Simulation summary

* gas-phase ion-pair formation e⁻ + SiMe2(NEt2) → SiMe(NEt2)⁺ + CH3⁻ + e⁻: B2GP-PLYP-D3(BJ)//ωB97X-D3(BJ) (remark: not checked against measurements) minimum energy thermochemically required for the reaction at 0 K 9.35 eV
* amorphous In-Zn mixed oxide with a molar In-to-Zn ratio of 1:5, O atom (bonded to 1 In and 3 Zn; 3.50 Å from the defect) at an O vacancy (charge 0; the missing O was bonded to 1 In and 3 Zn; nearest metals Zn at 1.6 Å, Zn at 1.7 Å, In at 2.2 Å, Zn at 2.6 Å and Zn at 3.1 Å): HSE06 on r2SCAN geometries (remark: such values missed their lab check; a learned potential made the glass; the sign means little, as η is near 1) oxygen-17 quadrupolar coupling C_Q -4.09 MHz
* amorphous HfO2 between TiN(001) electrodes with 5.2 more O per nm², O atom (bonded to 1 Ti at 1.96 Å and 2 Hf at 2.09 to 2.24 Å; 2.3 Å from the defect's centre; 2.1 Å into the amorphous HfO2 from the electrode's outer plane) at an O vacancy (2.1 Å into the amorphous HfO2 from the electrode's outer plane) in a stack: r2SCAN ΔSCF (remark: atoms' shifts narrowly missed their lab check; one small model of the interface; the stack has a lower, rebuilt form; the shift's zero is unsure by a few tenths of an eV) ΔE_B(O 1s) relative to the mean E_B 3 to 5.5 Å from the metal in amorphous HfO2 without the defect 0.53 eV
* Br-adsorbed RuAl(110) (θ = 16.0 Br/nm², initially adsorbate-free surface), reaction Br(g) → Br(surface), 1.00 nm^2 surface supercell: r2SCAN+rVV10 (remark: this method missed its lab check; a rebuilt layer, which a real surface needn't reach; r2SCAN+rVV10's magnetism here may be an artefact) mean differential reaction energy over the range from zero to this coverage -2.67 eV
* lone Cr atom on a substrate-free pristine 1T-PtS2 single layer: RPBE on r2SCAN+rVV10 geometries (remark: not checked against measurements; a trap on the path costs more to leave; assumes that the spin changes freely) through-sheet diffusion barrier from where the atom lands 1.36 eV
* amorphous In-Ga-Zn-O (In:Ga:Zn = 5:1:3), Zn atom (neighbours O at 1.90, 1.93 and 2.00 Å; nearest metal Zn at 2.94 Å; 2.0 Å from the defect) at an O vacancy (charge +1; the missing O was bonded to 1 Ga and 2 Zn; nearest metals Ga at 1.8 Å, Zn at 2.0 Å, Zn at 2.2 Å, In at 2.9 Å and Ga at 3.4 Å): DFT (r2SCAN) (remark: not checked against measurements; a learned potential made the glass; the isotropic part lacks core polarization; this form is never the stable one in HSE06) Fermi contact term a_iso for ⁶⁷Zn 106 MHz, ⁶⁷Zn hyperfine tensor eigenvalue closest to zero 99.0 MHz, intermediate-magnitude principal component of the zinc-67 hyperfine interaction 101 MHz, ⁶⁷Zn hyperfine principal value (largest in magnitude) 119 MHz
* gaseous IrCp2⁺, cation of: bis(cyclopentadienyl)iridium: ωB97M-V//ωB97X-D3(BJ) ground-state 2S + 1 value 1
* sapphire (Al2O3), N dopant on an O site (N_O), net charge -1 e: DFT (r2SCAN) on-site IFC of N (softest axis) 16.7 eV/Å², on-site force constant of N along the intermediate principal axis 31.2 eV/Å², on-site IFC of N (stiffest axis) 39.2 eV/Å²
* F on S's site in free-standing monolayer 2H-MoS2: hybrid DFT (HSE06) (remark: the spin is unsure; such sites, shapes and spins missed their lab check) total spin moment, charge state -1 2 Bohr magnetons
* 4H-SiC (P63mc) doped with 7.6×10²⁰ cm⁻³ As (1.56% of the C sublattice), charge-neutral periodic doping, hexagonal site bonded to 4 silicon atoms, cell fixed to the undoped r2SCAN lattice, dopant site symmetry 3m, no spin-orbit interaction: HSE06 on r2SCAN geometries (remark: not checked against measurements; another form is close in energy, and other methods may prefer it; the Fermi level is uncertain) Fermi energy measured from the bottom of the conduction band 0.303 eV
* orthorhombic B3 V2 [Cmcm, orthorhombic], geometry optimized at the r²SCAN level, axis convention c < a < b: DFT (r2SCAN) (ρ₀λ)_a, constant mean free path 10.3 ×10⁻¹⁶ Ω m², product of bulk resistivity and electron mean free path for current along b, with constant mean free path 13.0 ×10⁻¹⁶ Ω m², (ρ₀λ)_c, constant mean free path 8.15 ×10⁻¹⁶ Ω m², constant-mean-free-path ρλ (harmonic mean over the three principal axes) 10.1 ×10⁻¹⁶ Ω m²
* cubic Al [Fm-3m, cubic], cleavage along a (111) plane decorated with H interstitials, H areal density 14.52 nm⁻², i.e. 1 per 2D primitive cell, uncharged cell, interlayer spacing 2.30 Å at the cut: r2SCAN+rVV10 on r2SCAN geometries (remark: not checked against measurements; the guests by themselves already part the crystal) change in rigid work of separation per H atom relative to the pure crystal 0.00 eV, maximum traction under rigid separation (estimated at the r2SCAN peak-traction opening) 16.3 GPa, relative change in peak traction compared with the pure crystal, estimated at the r2SCAN peak opening 16.6 %
* Lu-doped wurtzite Al0.83Sc0.17N with Lu on 8.33% of cation sites, stress-free, Al36Sc8Lu4N48 SQS supercell, one configuration: hybrid DFT (HSE06) (remark: the same calculation in r2SCAN+rVV10 missed its lab check) square of the thickness-mode electromechanical coupling factor k_t 15.7 %
* amorphous InGaZnO4 (cooled at 270 K/ps), O atom (bonded to 2 Ga and 1 Zn; 1.92 Å from the defect) at interstitial H (charge +1; as a hydroxyl; nearest metals Zn at 2.4 Å, Zn at 2.6 Å, In at 2.7 Å, Ga at 3.0 Å and In at 3.0 Å): HSE06 on r2SCAN geometries (remark: such values missed their lab check; a learned potential made the glass; includes a lasting rearrangement of the glass) oxygen-17 quadrupolar coupling C_Q 4.10 MHz
* amorphous In-Ga-Zn-O (In:Ga:Zn = 2:1:2), O atom (bonded to 1 In, 1 Ga and 2 Zn; 2.76 Å from the defect) at interstitial H (charge -1; as H on metal; nearest metals Zn at 1.6 Å, Zn at 1.7 Å, Ga at 2.8 Å, Zn at 3.3 Å and Ga at 3.3 Å): DFT (r2SCAN) (remark: not checked against measurements; a learned potential made the glass; usually not the lowest form at this charge; without the cell's charged background, about 0.2 eV higher per unit of positive charge; with the core hole its sign may differ) initial-state O 1s binding energy relative to the average for oxygen in the defect-free film 0.22 eV, defect-induced initial-state shift in the O 1s binding energy of the same atom 0.07 eV
* orthorhombic Rh1 Si1 [Pnma, orthorhombic], vacancy-mediated Si self-diffusion jump, jump vector (-0.37, -0.5, 0.11) in fractional coordinates, jump length 2.66 Å: RPBE + a wind-force scattering model (remark: the same calculation in r2SCAN missed its lab check; may be far off, as the crystal has few carriers; its sign is often wrong in transition metals) wind effective charge–resistivity product K for current along the hop direction (negative if the atom is pushed with the electrons) -237 μΩ cm